B2 KI(110) surface (15.4 Å slab) was studied in PBE, where its γ<sub>surf</sub> equals 0.12 J m⁻². Experiment gives KI (Fm-3m) a surface energy of 0.139 J/m² ((001) face, extrapolated to 0 K, cleavage or contact angle). BiZn(001) surface (Pbca) (4.1 Å slab) was studied in LDA, where its E<sub>vac</sub> − E<sub>CBM</sub> equals 3.72 eV. Within r2SCAN, ordered Zn<sub>0.5</sub>Cd<sub>0.5</sub>GeAs<sub>2</sub> (I-4) is found to have a highest zone-center phonon frequency of the computed cell of 270.8 cm⁻¹ and an energy of mixing ΔE<sub>mix</sub> (reference states: CdGeAs<sub>2</sub> and ZnGeAs<sub>2</sub>, both in space group I-42d) of 10.51 meV per atom. Within r2SCAN, Pb substituting for Ag in Ta2AgAl5 (P4/mmm) (1 in 4) is found to have a ΔE<sub>sub</sub> of -0.37 eV. Within PBE, a neutral Zr antisite on the Fe site (Zr<sub>Fe</sub>) in C15 Fe<sub>2</sub>Zr (calculated in a cell of 24 atoms) is found to have a DOS near E<sub>F</sub> (about ±0.4 eV) of 0.998 states/eV per atom, a DOS spin polarization near E<sub>F</sub> of -12.60 %, a total spin magnetic moment of the cell of 19.26 μ_B and a largest single-site spin moment (m<sub>max</sub>) of 1.638 μ_B. Within r2SCAN+rVV10, MoW<sub>2</sub>Ta<sub>2</sub>(010) surface (Cm) (4.5 Å slab) is found to have a calculated energy band gap of 0.00 eV. Within HSE06@PBE, B<sub>4</sub>N<sub>3</sub>P(010) surface (Cm) (5.4 Å slab) is found to have a calculated E<sub>g</sub>^dir of 3.830 eV. ferroelectric NbLiO<sub>3</sub>(11-20) surface (R3c) (7.7 Å slab) was studied in HSE06@PBE, where its E<sub>vac</sub> − E<sub>CBM</sub> equals 3.57 eV. Experiment gives NbLiO3 (R3c) an electron affinity of 1.5 eV. Within PBEsol, Al<sub>2</sub>GeSiO<sub>7</sub>(010) surface (Cm) (7.8 Å slab) is found to have a γ<sub>surf</sub> of 1.66 J m⁻². Zr<sub>2</sub>N<sub>2</sub>O (P2<sub>1</sub>/m) was studied in PBE, where its lattice constant a equals 4.322 angstrom, its b equals 3.478 angstrom and its c lattice constant equals 8.751 angstrom. A 2D form of WSe<sub>2</sub> was studied in PBEsol, where its E<sub>vac</sub> − E<sub>CBM</sub> equals 3.46 eV. SnMg<sub>2</sub>PBr<sub>3</sub> (P4/mmm) was studied in PBEsol, where its atomic volume equals 25.1 Å³/atom. Within PBE, AlIn<sub>2</sub>P<sub>2</sub>As(010) surface (Imm2) (12.4 Å slab) is found to have a calculated energy band gap of 1.21 eV. Within PBE, hexagonal-diamond Ge(10-11) surface (P6<sub>3</sub>/mmc) (H-passivated thin film, t = 7.7 Å) is found to have a calculated energy band gap of 1.04 eV. Within PBEsol, a (11-20) surface slab of NiAs (around 7 angstroms thick, outermost nickel swapped out for iron) is found to have a magnetic moment of 0.34 μB per atom. Within WC, the (001) surface of thenardite (Na2SO4) (Fddd) (6.2 Å film) is found to have an E<sub>vac</sub> − E<sub>CBM</sub> of 1.88 eV. ThCr2Si2-type Co<sub>2</sub>ScSi<sub>2</sub>(100) surface (7.5 Å slab) was studied in LDA, where its work function φ equals 4.68 eV. A neutral Ba interstitial (Ba<sub>i</sub>) in BaI<sub>2</sub> (P31m) (supercell size: 27 atoms, chemical potential limit: Ba-rich) was studied in rSCAN (remark: doubtful: it includes the strain energy of another functional's geometry), where its formation enthalpy equals 0.74 eV. Within PBEsol, a Bi-for-Ti substitution (Bi<sub>Ti</sub>) in MoTiN<sub>2</sub> (P-6m2) (sublattice concentration 1/9) is found to have a ΔE<sub>sub</sub> of 7.21 eV. A 2D form of monoclinic CrCl<sub>3</sub> (2-layer slab) was studied in rSCAN, where its largest single-site spin moment (m<sub>max</sub>) equals 2.776 μ_B. A neutral S vacancy defect (Vac<sub>S</sub>) in PbTaS<sub>2</sub> (P6<sub>3</sub>/mmc) (32 atoms per supercell, pure elements as reference) was studied in PBE (remark: doubtful: it includes the strain energy of another functional's geometry), where its formation enthalpy equals 2.97 eV. W4GaS8 (F-43m) was studied in PW91 (remark: doubtful), where its DOS near E<sub>F</sub> (about ±0.4 eV) equals 0.374 states/eV per atom. Within LDA, a 2D form of BiYI<sub>6</sub> (R3) (layer number N = 1) is found to have an E<sub>vac</sub> − E<sub>CBM</sub> of 3.72 eV. The (10-10) surface of delta′-NbN (P63/mmc) (12.8 Å film) was studied in r2SCAN+rVV10, where its work function φ equals 3.79 eV. As measured, NbN (phase not stated) has a work function of 3.92 eV.